Simulation summary

With HSE06 on r2SCAN+rVV10 geometries, we obtain for a freestanding (100)-oriented Hf0.5Zr0.5O2 thin film 6 cation layers thick, cut from the ferroelectric orthorhombic Pca2_1 phase (polar c axis, alternating Hf and Zr planes, under +1.5% biaxial strain, clean surfaces) (remark: not checked against measurements; it may have no barrier to the lower form; only metastable) a surface energy γ (mean of both faces, relative to the equally strained crystal) of 1.44 J m-2, a total energy minus that of the strain-free bulk P21/c structure of 481.9 meV per cation and an E_vac at the face with positive polarisation charge referenced to E_vac at the face with negative polarisation charge of -0.17 eV. With hybrid DFT (HSE06), we obtain for Br incorporated on the C sublattice (BrC) in 3C-silicon carbide [F-43m, #216] a ZPL (h⁺ capture at q = +2) of 1.39 eV, a lattice relaxation energy for hole capture by the +2 charge state of 0.12 eV, a PL peak position for radiative hole capture by the +2 charge state of 1.26 eV and a free-to-bound emission linewidth at room temperature (hole capture in charge state +2) of 0.19 eV. With DFT (r2SCAN), we obtain for an In atom (bonded to 4 O at 2.02 to 2.12 Å) in amorphous In-Ga-Zn oxide (In:Ga:Zn = 4:1:1) (defect-free, quenched sample 1) (remark: such values missed their lab check, which had only other elements; a learned potential made the glass) a nuclear quadrupole interaction constant C_Q(¹¹⁵In) of 210 MHz and an asymmetry parameter of the nuclear quadrupole interaction of 0.76. With transition-state theory on optB88-vdW//r2SCAN+rVV10, we obtain for the reaction [C2H3O2]* + Hf(NMe2)4 → NMe2* + [C2H3O2]Hf(NMe2)3 (Hf(NMe2)4 = tetrakis(dimethylamido)hafnium) at a full inhibitor layer of acetic acid (bound by AcOH + OH* → C2H3O2* + H2O; 3.4 per nm²) on non-crystalline SiO2 with 4.1 surface OH groups per square nanometer (A = 1.45 nm², P = 10 Pa) (remark: not checked against measurements; from a constrained structure, not a true saddle; one patch of a glass that a learned potential made; the slab has a lower form; with estimated vibrations) a log10 of the site-normalised net rate (s⁻¹) at 150 °C, parallel reactions not considered of 4.1, a log10 of the site-normalised net rate (s⁻¹) at 250 °C, parallel reactions not considered of 3.7 and a log10 of the site-normalised net rate (s⁻¹) at 350 °C, parallel reactions not considered of 2.5. Calculations on the reaction SiHCl3(g) → SiCl3* + H* (dissociative adsorption) at the two atoms of one dimer (bare Si and bare Si) on otherwise H-covered Si(001)-2×1 (2.36 nm² cell) with HSE06-D3(BJ)//r2SCAN+rVV10 (remark: r2SCAN+rVV10 missed its lab check on barriers) yield a surface reaction barrier from the adsorbed reactant, E_act of 0.29 eV, a relative energy of the transition state (zero = separated reactants) of -0.23 eV, a reverse activation energy of 2.52 eV and an overall kinetic barrier (largest cumulative energy climb between any state and a later one) of 0.29 eV. Calculations on an O atom (neighbours Zn at 2.00 Å (which has 4 O), In at 2.04 Å (4 O), Zn at 2.05 Å (4 O)) in amorphous In-Ga-Zn oxide (In:Ga:Zn = 5:1:6) (defect-free, quenched sample 4, 1 eV broadening, energy scale calibrated to ZnO's measured peak) with LAK with a full core hole on r2SCAN geometries (remark: such values missed their lab check; a learned potential made the glass) yield an O K-edge absorption threshold (taken at a cross-section of 0.25 Mb) of 530.43 eV, a center of mass of the O K-edge XAS spectrum between 528 and 548 eV of 538.21 eV, a position of the 1st of 2 absorption peaks at the O K edge of 533.8 eV and an energy position of oxygen K-edge XANES peak 2 of 2 of 544.9 eV. Calculations on tetragonal (P42/nmc) Hf0.5Zr0.5O2 with uncompensated O vacancies on 1.56% of the O sites (0% biaxial strain relative to the polar phase's (001) plane, lowest-energy orientation for this phase, one Hf16Zr16O63 SQS cell) with DFT (r2SCAN) (remark: not checked against measurements) yield a mean high-frequency relative permittivity of 5.06. With B2GP-PLYP-D3(BJ)//ωB97X-D3(BJ), we obtain for gaseous SnClI (name: chloroiodotin) (remark: not checked against measurements) a vertical IE of 9.35 eV, an AIE of 9.16 eV and an AEA of 1.72 eV.